Calculated properties

[PBEsol (partly with r2SCAN force constants) + T-matrix and Boltzmann transport] C in Fd-3m, Zn on C's site, neutral, 2 unpaired electrons (remark: the same calculation in r2SCAN missed its lab check; leaves out scattering by the defect's spin or reorientation; rough, as its spin state depends on the k-points): defect concentration giving Δκ_L/κ_L,0 = −10% at 300 K = 3.3e+17 cm⁻³, defect concentration giving Δκ_L/κ_L,0 = −50% at 300 K = 8.4e+18 cm⁻³
[PBEsol (partly with r2SCAN force constants) + T-matrix and Boltzmann transport] GaSb-I, Hf incorporated on the Ga sublattice, charge +1, no free-carrier scattering (remark: the same calculation in r2SCAN missed its lab check on dopants that give free carriers; the defect's scattering is probably a little low; the host's gap nearly or wholly closes in this functional): defect concentration giving Δκ_L/κ_L,0 = −10% at 300 K = 1.5e+18 cm⁻³, defect concentration giving Δκ_L/κ_L,0 = −50% at 300 K = 4.2e+19 cm⁻³
[r2SCAN + T-matrix and Boltzmann transport] 3C-SiC, Mn incorporated on the Si sublattice, neutral, 3 unpaired electrons (remark: this method missed its lab check; leaves out scattering by the defect's spin or reorientation; rough, as its electronic state depends on the k-points; rough, as an atom is too loosely held to be harmonic; sensitive to a small gap between the defect's levels): defect concentration giving Δκ_L/κ_L,0 = −10% at 300 K = 1.4e+17 cm⁻³, defect concentration giving Δκ_L/κ_L,0 = −50% at 300 K = 7.7e+18 cm⁻³
[PBEsol (partly with r2SCAN force constants) + T-matrix and Boltzmann transport] zincblende InP, As incorporated on the In sublattice, charge +1, 1 unpaired electron, no free-carrier scattering (remark: the same calculation in r2SCAN missed its lab check on dopants that give free carriers; the defect's scattering is probably a little low; leaves out scattering by the defect's spin or reorientation; from a small supercell, whose images affect the defect strongly): defect concentration giving Δκ_L/κ_L,0 = −10% at 300 K = 2.5e+18 cm⁻³, defect concentration giving Δκ_L/κ_L,0 = −50% at 300 K = 4.2e+19 cm⁻³